We ran DFT (PBEsol) on TaMoCoPt (P-1) and found that its density of states within about 0.4 eV of the Fermi level is 0.748 states/eV per atom.
When GaIn4AsN4 (Cm) is calculated with hybrid DFT (HSE06), the density of states within about 0.4 eV of the Fermi level is 0.058 states/eV per atom and the energy of mixing from GaIn4N5 and GaIn4As5 in the Imm2 structure is 120.6 meV/atom.
We ran DFT (PBEsol) on La6Zr3O2 (I4/mmm) and found that its density of states within about 0.4 eV of the Fermi level is 1.230 states/eV per atom.
We ran SCAN on Hf5S3Se5Te2 (P3m1) (under biaxial strain of +1.5% in the (0001) plane) and found that its density of states within about 0.4 eV of the Fermi level is 0.199 states/eV per atom.
When Y6Pd2LiZn3 (I4mm) is calculated with BLYP, the density of states within about 0.4 eV of the Fermi level is 0.767 states/eV per atom.
We ran hybrid DFT (HSE06) on PtMn (P4/mmm) (+2.25% biaxial strain in the (110) plane) and found that its density of states within about 0.4 eV of the Fermi level is 0.259 states/eV per atom, its highest zone-centre vibration of the computed cell is 226.4 cm⁻¹, its largest spin moment on one atom is 4.432 μB, its energy relative to the unstrained cell is 10.74 meV/atom and its mean in-plane stress, positive in tension is 4.849 GPa. In the lab, unstrained PtMn (tetragonal, P4/mmm) shows an ordered moment of 4.3 μB (for Mn, 290 K).
We ran PBEsol+SOC on Pt8Ni2ZnHg (I4/mmm) and found that its density of states within about 0.4 eV of the Fermi level is 1.037 states/eV per atom, its largest spin moment on one atom is 0.663 μB and its largest orbital moment on one atom, in size is 0.052 μB.
We ran DFT (PBEsol) on In5AlN3As3 (P3m1) and found that its density of states within about 0.4 eV of the Fermi level is 0.114 states/eV per atom, its shear modulus (Hill average) is 31.55 GPa, its Young's modulus (Hill average) is 83.83 GPa, its elastic constant C11 is 126.6 GPa, its elastic constant C12 is 56.98 GPa and its elastic constant C13 is 52.45 GPa.
We ran hybrid DFT (HSE06) on 1T-PdSe2 (P-3m1) and found that its density of states within about 0.4 eV of the Fermi level is 0.276 states/eV per atom and its highest zone-centre vibration of the computed cell is 246.7 cm⁻¹.
We ran optB88-vdW on Hf3Te2 (I4/mmm) and found that its density of states within about 0.4 eV of the Fermi level is 0.574 states/eV per atom.
We ran DFT (PBEsol) on RuAu (Fddd) and found that its density of states within about 0.4 eV of the Fermi level is 1.077 states/eV per atom and its highest zone-centre vibration of the computed cell is 217.0 cm⁻¹.
When ordered In0.5Al0.5Se (I4/mcm) is calculated with DFT (LDA), the density of states within about 0.4 eV of the Fermi level is 0.107 states/eV per atom, the shear modulus (Hill average) is 26.84 GPa, the Young's modulus (Hill average) is 65.54 GPa, the elastic constant C11 is 72.94 GPa, the elastic constant C12 is 26.07 GPa and the elastic constant C13 is 14.24 GPa.
We ran DFT (r2SCAN) on La6N4SeS (C2/m) and found that its density of states within about 0.4 eV of the Fermi level is 0.251 states/eV per atom.
We ran r2SCAN+rVV10 on V5Co (P2/m) and found that its density of states within about 0.4 eV of the Fermi level is 1.041 states/eV per atom.
We ran DFT (r2SCAN) on SrNiSiGe2 (Fmm2) and found that its density of states within about 0.4 eV of the Fermi level is 0.330 states/eV per atom, its highest zone-centre vibration of the computed cell is 319.2 cm⁻¹ and its energy of mixing from SrNiSi3 and SrNiGe3 in the I4mm structure is 14.32 meV/atom.
When Nb8Ni3Ru (C2/m) (under biaxial strain of -1% in the (001) plane) is calculated with optB88-vdW, the density of states within about 0.4 eV of the Fermi level is 0.995 states/eV per atom.